First-principles data

* β-Si3N4 [#176], silicon-site carbon, charge state 0, Cs symmetry: PBEsol at r2SCAN's lattice mean separation of the defect's carbon atom from 4 neighbouring nitrogen atoms 1.526 Å